Formula	Space group	Case	Functional	Remark	Axial ⁹³Nb hyperfine coupling b (A∥ = a + 2b) [MHz]
monoclinic hafnia	P2_1/c	Nb_Hf-V_O associate, charge 0, spin 1/2, on the O site with 4 Hf at a mean 2.20 Å, about C1 symmetry, nucleus: Nb with 6 O at 2.04 to 2.24 Å, part of the defect and with the most spin	DD-PBE0 on HSE06 geometries	transition-metal guests' couplings missed their lab check; the orbital term is left out, and may be large	-92.1